Mg<sub>4</sub>Ag<sub>3</sub>Ca<sub>3</sub>F<sub>17</sub> in Pmc2<sub>1</sub> by r2SCAN+rVV10 -> volume 12.2 Å3/atom
ZrPtBa<sub>2</sub>O<sub>6</sub> in Fm-3m by HSE -> theoretical direct band gap 3.36 eV, theoretical band gap including spin-orbit coupling 3.24 eV
CuBiS<sub>2</sub> in Pnma by r2SCAN+rVV10 -> formation energy per atom -0.37 eV/atom [experimental value: formation enthalpy -138.2 kJ/mol (298 K, EMF)]
AgPd<sub>2</sub>Mg<sub>2</sub> in P4/mbm by r²SCAN -> crystal density 7.30 g/cm^3, atomisation energy per atom 3.36 eV/atom, N(E<sub>F</sub>) 0.268 per eV per atom
Nb<sub>4</sub>Ba<sub>3</sub>O<sub>13</sub> in P4/mmm by r²SCAN -> formation energy per atom -3.04 eV/atom
MoAs23Te12Se24 in Pm by r2SCAN+rVV10 -> magnetization M 0.00 μB per atom
strontium zirconium trioxide in Pnma, (100)-oriented surface by the study of adsorption in HSE06 (starting from r2SCAN's structures) -> H adsorption energy (HSE06) 0.85 eV
ThGaO in R-3m by GGA-PBEsol -> crystal density 9.01 g/cm^3, energy relative to competing phases 299 meV per atom, N(E<sub>F</sub>) 0.48 per eV per atom